DFT results

formula; symmetry; theory; result; lab value
Ba₂AsCl; R3̄m, rhombohedral; r2SCAN+rVV10; heat of formation -2.03 eV/atom; -
(POCl3)(P4O9); Cm; r2SCAN+D4; heat of formation -1.80 eV/atom; -
Ni₄Co₂GdSi₄; Amm2, orthorhombic; r2SCAN; "ρ_calc 7.59 g/cc; decomposition energy (negative if stable) 1 meV atom⁻¹; E_coh 5.23 eV/atom; total DOS at the Fermi energy 0.48 per eV per atom"; -
MnLi₂SiS₄; I4̄, tetragonal; r2SCAN; volume 20.0 Å³ per atom; -
(PH₂Cl)(PCl₃)(POCl₃)·H₂O; P1, triclinic; r2SCAN+rVV10; net magnetic moment μ 0.00 μ_B/atom; -
NaCl-type manganese mononitride; -; PBE; volume 8.9 Å³ per atom; -
SiNCl; Pca21; HSE06; computed minimum vertical gap between the valence and conduction bands 6.88 eV; -
rocksalt cesium fluoride; Fm3̄m, cubic; r2SCAN; "ρ_calc 4.65 g/cc; E_coh 3.64 eV/atom"; density 4.64 g/cm³ (single crystal), cohesive energy 164.5 kcal/mol